First-principles data

GaN6Sc5 (space group #8)
functional: HSE
remark: doubtful: it includes the strain energy of another functional's geometry
mixing enthalpy with respect to F-43m GaN and F-43m ScN: 38.48 meV atom⁻¹